Compound  Space group  System  Method  Remark  Energy relative to the unstrained cell [meV/atom]  Uniaxial stress, positive in tension [GPa]
AgCuAl2  Pmm2  +1.5% uniaxial strain along [001]  EAM (force field)  doubtful: it relaxed to a cell whose proportions differ from the given one's by over 8%  1.233  1.668